DFT results

SrCa2Cu (P4/mmm)
functional: DFT (r2SCAN)
mean Bader basin volume (Sr): 34.7 Å³
mean Bader basin volume (Ca): 22.7 Å³
mean Bader basin volume (Cu): 41.8 Å³